Calculations on TaN (space group P-6m2) (WC-type structure, in compression along [0001], other stresses relaxed) with r2SCAN meta-GGA (remark: past the first instability in r2SCAN) yield a relative volume change at 20% compressive strain of -11.4 %.
With r2SCAN+rVV10, we obtain for one Ne atom in amorphous Ga2O3 (at one cell's lowest site, centred 2.41 Å from the nearest atom of the undisturbed glass, closest contact Ne to O 2.54 Å, at rest) (remark: a learned potential made the glass) a Bader charge on Ne of -0.04 e, a largest single-atom displacement of the glass network of 0.13 Å and a host strain energy of 0.05 eV.
Calculations on Re on Nb's site at the 1/2⟨111⟩ screw dislocation in Nb (space group Im-3m) (Burgers vector 1/2⟨111⟩, line along ⟨111⟩, one defect per 8.5 Å of line) with GGA-PBEsol yield a nearest-neighbor distance of Re at the dislocation core of 2.70 Å, a net charge of Re at the dislocation core from Löwdin population analysis of 0.16 e, a distance of the lowest-energy site from the dislocation core centre of 8.9 Å and an excess Voronoi cell volume at its preferred segregation site in the solute-free core of -0.6 %.
With r2SCAN meta-GGA, we obtain for a Zn atom (bonded to 4 O; 3.09 Å from the defect) at an O vacancy holding one H (charge +1; as H on metal; the missing O was bonded to 3 In; nearest metals In at 2.1 Å, In at 2.2 Å, In at 2.5 Å, Zn at 3.1 Å and Zn at 3.1 Å) in amorphous In-Zn oxide (In:Zn = 2:1) (remark: not checked against measurements; a learned potential made the glass; without the cell's charged background, about 0.2 eV higher per unit of positive charge; with the core hole its sign may differ) an initial-state Zn 1s core-level binding energy shift relative to the Zn average in the defect-free film of 0.12 eV and an initial-state ΔBE(Zn 1s) vs. the same atom without the defect of 0.02 eV.
Calculations on an O atom (bonded to 2 In and 1 Ga; to 3 In without the defect; 3.83 Å from the defect) at interstitial H (charge +1; as a hydroxyl; nearest metals Ga at 2.6 Å, In at 2.6 Å, In at 2.8 Å, In at 3.0 Å and In at 3.3 Å) in In-Ga-Zn oxide (amorphous, 4:1:1 metal atomic ratio) with HSE06 on r2SCAN geometries (remark: such values missed their lab check; a learned potential made the glass; the structure isn't a minimum in HSE06; includes a lasting rearrangement of the glass) yield a ¹⁷O QCC (C_Q) of 4.95 MHz.
Calculations on AlHF2* → AlF2* + H* on Pt(111) with harmonic transition-state theory on r2SCAN+rVV10//rev-vdW-DF2 (remark: the same calculation in rev-vdW-DF2 missed its lab check on barriers; the saddle is mainly another motion than the bond's breaking) yield a log10 k_fwd (s⁻¹) at 200 °C of 12.5, a log10 k_fwd (s⁻¹) at 300 °C of 12.6, a log10 k_fwd (s⁻¹) at 400 °C of 12.6, a log₁₀(k_−1/s⁻¹), reverse step, per site with θ = 1 for each reacting adsorbate, T = 300 °C of -3.1 and a log10 of the probability of reaction per surface impingement from the gas at 300 °C of 0.0.
With RPBE//rev-vdW-DF2, we obtain for the splitting of surface-bound HCOOH into surface-bound COOH and one hydrogen adatom on rhodium (111) precovered with methylcyclopentadienyl at an areal density of 1.9 nm⁻² (in-plane cell area 1.57 nm²) (remark: the reactant is unbound in this method, so this means little) an intrinsic activation energy of the surface step, from the adsorbed reactant of 0.42 eV.
With r2SCAN+rVV10, we obtain for an electrically neutral 180° domain boundary in monolayer SnGeSe2 (SnS type) whose upper half holds Ge and Se and lower half Sn and Se (started between two rows, two walls per 6 cells) (remark: not checked against measurements; the wall may be at a saddle, and functionals differ widely) a DW energy EDW (negative if the striped state is preferred) of 107.09 meV/Å and a maximum polar displacement between domain walls normalized to the single-domain value of 0.98.
Calculations on a Zn atom (bonded to 4 O; 3.88 Å from the defect) at an O vacancy with one H 3.7 Å away (charge -1; as H on metal; the missing O was bonded to 4 Zn; the metals nearest to the vacant site are Zn at 1.3 Å, Zn at 1.7 Å, Zn at 1.7 Å, Zn at 2.8 Å and In at 3.3 Å) in amorphous indium-zinc oxide (1:3 In:Zn) with r2SCAN meta-GGA (remark: such values missed their lab check; a learned potential made the glass; it may ionize in a larger cell; metals trap two of the electrons, and in HSE06 such forms are almost never as stable as charge +1; includes a lasting rearrangement of the glass) yield an electric quadrupole interaction constant C_Q(⁶⁷Zn) of 19.0 MHz and an asymmetry parameter η of the electric field gradient tensor of 0.47.
Calculations on the gas-phase protolysis TaF3I2 + HI → TaF2I3 + HF with r2SCAN-D4//ωB97X-D3(BJ) (remark: the same calculation in ωB97M-V missed its lab check on transition metals' reaction enthalpies) yield a molar reaction enthalpy ΔrH at T = 298 K of 44.7 kJ mol⁻¹.
Calculations on the tantalum-lanthanum pair (TaHf–LaHf) in monoclinic HfO2 (charge -1, spin 1/2, about C1 symmetry, nucleus: Ta with 7 O at 1.98 to 2.25 Å, part of the defect and with the most spin) with DD-PBE0 on HSE06 geometries (remark: transition-metal guests' couplings missed their lab check; the orbital term is left out, and may be large; the isotropic part lacks core polarization) yield a ¹⁸¹Ta anisotropic hyperfine parameter b (A∥ = a + 2b) of -70.8 MHz.
With r2SCAN meta-GGA, we obtain for Ga on Si's site near the interface of SiO2 on the polar faces of Al0.25Ga0.75N (5.8 Å into the amorphous SiO2 from interface 2, the N face, (000-1), of Al0.25Ga0.75N against SiO2, at a site bonded to 4 O) (remark: one site in one model; includes a wider rearrangement of the stack; involves a charge at which the stack's own anions bond to each other; not converged with the cell's size; the same calculation in HSE06 missed its lab check) a U_eff = E(q+1) + E(q−1) − 2E(q) at q = +1 of -0.14 eV.
Calculations on the gas-phase protolysis BCl3 + HBr → BBrCl2 + HCl with ωB97X-D3(BJ) yield a ΔS‡ (298 K, 1 bar, singlet path, vs. separated reactants) of -134.9 J/(mol K) and a ZPE contribution to ΔH‡ relative to the separated reactants on the singlet surface of -3.6 kJ mol⁻¹.
Calculations on antipolar orthorhombic (Pbca) HfO2 with Ce on 12.5% of the cation sites (clamped to the polar phase's (111) plane at +2% biaxial strain, in its own lowest orientation, one quasi-random Hf28Ce4O64 cell) with r2SCAN+rVV10 (remark: not checked against measurements) yield a film energy relative to the polar orthorhombic phase (Pca2_1) film of 1.4 meV per formula unit.
Calculations on the silicon-chlorine pair (SiAl–ClO) in alpha-Al2O3 (-1 charge state, S = 1/2, symmetry close to C1) with r2SCAN on HSE06 geometries yield a total aluminum spin population of 0.07 electrons, a total chlorine spin population of 0.07 electrons, a total oxygen spin population of 0.31 electrons and a total silicon spin population of 0.55 electrons.
With HSE06 hybrid DFT, we obtain for the carbon-platinum pair (C(i)–Pt(Si)) in Si (total spin moment of 0 μB in the 0 charge state and 1 μB in the -1 charge state, with a metastable structure in the 0 charge state) (remark: the same atoms are lower as another defect; a lower electronic state was found; the carrier changes its orbital on the way; from an extrapolated curve; such barriers missed their lab check, and real ones can be far lower) a classical electron capture barrier at charge 0 from the configuration coordinate diagram of 0.00 eV and a classical hole capture barrier at charge -1 from the configuration coordinate diagram of 0.00 eV.
With r2SCAN+rVV10, we obtain for a free-standing (001) film of 6 cation layers cut from monoclinic (P21/c) ZrO2 (2×1 cell, bare, doped with 1 Al for Zr and 1 interstitial H per 54 Å² cell, dopants in the outermost cation layer) (remark: not checked against measurements; includes a lasting rearrangement of the host; the k-mesh can miss a band edge) an ionization energy of the surface near the dopants of 7.05 eV, a far-side ionization potential (IP) of 7.67 eV, an electron affinity (EA) at the face closest to the dopants of 3.20 eV, a depth of the conduction band minimum below the vacuum level of the far face of 3.82 eV and a calculated band gap (counting any surface states) of 3.85 eV.
With r2SCAN meta-GGA, we obtain for GeNi (space group Pnma, no. 62) (MnP structure with b < a < c, under uniaxial tensile stress in the [100] direction) a separation of the neighboring nickel atoms pulled apart most under tensile loading to 12.5% strain of 3.075 Å, a separation of the neighboring nickel atoms pulled apart most under tensile loading to 15% strain of 3.140 Å, a separation of the neighboring nickel atoms pulled apart most under tensile loading to 17.5% strain of 3.204 Å, a separation of the neighboring nickel atoms pulled apart most under tensile loading to 20% strain of 3.267 Å, a separation of the neighboring nickel atoms pulled apart most under tensile loading to 22.5% strain of 3.329 Å and a separation of the neighboring nickel atoms pulled apart most under tensile loading to 24% strain of 3.366 Å.
Calculations on the reaction Si2H6* → SiH3SiH2* + H* on Si-terminated Mo3Si(110) precovered with 3.7 PF3 per nm² (1.35 nm² cell) with harmonic transition-state theory on r2SCAN+rVV10//rev-vdW-DF2 (remark: the same calculation in rev-vdW-DF2 missed its lab check on clean surfaces' barriers; the layer rearranges into a higher form than its reference, and a lower one may exist) yield a log10 k_fwd (s⁻¹) at 200 °C of 12.2, a log10 k_fwd (s⁻¹) at 300 °C of 12.4, a log10 k_fwd (s⁻¹) at 400 °C of 12.6, a log₁₀(k_−1/s⁻¹), reverse step, per site with θ = 1 for each reacting adsorbate, T = 300 °C of 7.5 and a log10 of the reactive uptake coefficient at 300 °C, excluding site blocking by the layer of 0.0.
Calculations on diffusion of the pair of substitutional S and a vacancy on Si sites in bulk CoSi2 with r2SCAN meta-GGA (remark: this method missed its lab check) yield a migration barrier Em of 2.08 eV.
Calculations on the reaction Cu(iPr-amd)* → Cu* + iPr-amd* on Al/Cu-terminated η2-CuAl(001) (axes b < c < a) (iPr-amd: N,N'-diisopropylacetamidinate) with r2SCAN+rVV10//rev-vdW-DF2 (remark: the same calculation in rev-vdW-DF2 missed its lab check) yield an intrinsic activation energy of the surface step, from the adsorbed reactant of 1.06 eV and an ETS relative to the gas-phase reactant of -3.69 eV.
With RPBE on r2SCAN geometries, we obtain for substitutional ruthenium on the aluminum site (RuAl) in Al2Au (space group Fm-3m, no. 225) (Δμi ≤ 0 and vacancy E_f ≥ 0 as the only bounds on the rich limits, no limits from other compounds) (remark: not checked against measurements) a Ru impurity formation energy in the Au-rich limit, referenced to bulk Ru of 1.38 eV and a Ru impurity formation energy in the Al-rich limit, referenced to bulk Ru of 2.00 eV.
With rev-vdW-DF2, we obtain for the surface reaction MoO2Br2(ads) + B(ads) → MoO2Br(ads) + BBr(ads) on Mo(110) bearing 23.2 preadsorbed B per nm² (in-plane cell area 1.12 nm²) (remark: this method missed its lab check on clean surfaces' barriers; a ligand has nearly left the adsorbed molecule) a reaction barrier referenced to the separately adsorbed reactants of 0.78 eV.
Calculations on RuCl2(CO)3 adsorbed on Ru(0001) precovered with 7.9 O per nm² (1.02 nm² cell) with RPBE//rev-vdW-DF2 (remark: the same calculation in rev-vdW-DF2 missed its lab check on clean surfaces) yield an adsorption energy E_ads (negative = bound) of -0.34 eV.